First-principles data

According to the bands' velocities (r²SCAN, with PBEsol's spin-orbit correction), cubic CsHg3Pt (space group Pm-3m, No. 221) has a ħω_p (r2SCAN, incl. any SOC correction) of 4.79 eV.
At the the bands' velocities (r²SCAN, with PBEsol's spin-orbit correction) level, cubic C4Hf3Zr (space group Pm-3m, No. 221) shows a ħω_p (r2SCAN, incl. any SOC correction) of 3.18 eV.
According to the bands' velocities (r²SCAN, with PBEsol's spin-orbit correction), orthorhombic Bi5CaTh4 (space group Immm, No. 71) has a ħω_p (r2SCAN, incl. any SOC correction) of 3.05 eV.
According to the bands' velocities (r²SCAN, with PBEsol's spin-orbit correction), TaMo8 (space group I4/mmm) (spin-orbit: if heavy) has a ħω_p (r2SCAN, incl. any SOC correction) of 5.83 eV.
According to the bands' velocities (r²SCAN, with PBEsol's spin-orbit correction), trigonal HfN3Zr2 (space group P-3m1, No. 164) (spin-orbit: if heavy) has a ħω_p (r2SCAN, incl. any SOC correction) of 8.06 eV.
According to the bands' velocities (r²SCAN, with PBEsol's spin-orbit correction), tetragonal Al3Ga3Ta2 (space group P-4m2, No. 115) has a ħω_p (r2SCAN, incl. any SOC correction) of 1.65 eV.
According to the bands' velocities (r²SCAN, with PBEsol's spin-orbit correction), monoclinic Se2Te2Y3 (space group C2/m, No. 12) has a ħω_p (r2SCAN, incl. any SOC correction) of 3.02 eV.
At the the bands' velocities (r²SCAN, with PBEsol's spin-orbit correction) level, trigonal P2TeY3 (space group P-3m1, No. 164) shows a ħω_p (r2SCAN, incl. any SOC correction) of 3.38 eV.
At the the bands' velocities (r²SCAN, with PBEsol's spin-orbit correction) level, orthorhombic AuCaMg (space group Pnma, No. 62) shows a ħω_p (r2SCAN, incl. any SOC correction) of 4.05 eV.
According to the bands' velocities (r²SCAN, with PBEsol's spin-orbit correction), rhombohedral La2Pd6Sb (space group R-3m, No. 166) (spin-orbit: if heavy) has a ħω_p (r2SCAN, incl. any SOC correction) of 3.31 eV.
At the the bands' velocities (r²SCAN, with PBEsol's spin-orbit correction) level, monoclinic Sc5Se5Te (space group C2/m, No. 12) shows a ħω_p (r2SCAN, incl. any SOC correction) of 3.48 eV.
At the the bands' velocities (r²SCAN, with PBEsol's spin-orbit correction) level, hexagonal TaN (tantalum nitride) (space group P-62m, No. 189) shows a ħω_p (r2SCAN, incl. any SOC correction) of 3.20 eV.
According to the bands' velocities (r²SCAN, with PBEsol's spin-orbit correction), tetragonal WSi2 (space group I4/mmm) has a ħω_p (r2SCAN, incl. any SOC correction) of 2.65 eV.
According to the bands' velocities (r²SCAN, with PBEsol's spin-orbit correction), Zr2Be2Hg (space group P4/mbm) has a ħω_p (r2SCAN, incl. any SOC correction) of 1.83 eV.
At the the bands' velocities (r²SCAN, with PBEsol's spin-orbit correction) level, tetragonal La5SnTe4 (space group I4/m, No. 87) shows a ħω_p (r2SCAN, incl. any SOC correction) of 3.71 eV.
At the the bands' velocities (r²SCAN, with PBEsol's spin-orbit correction) level, tetragonal OsSc5Zn4 (space group P4/mmm, No. 123) shows a ħω_p (r2SCAN, incl. any SOC correction) of 4.32 eV.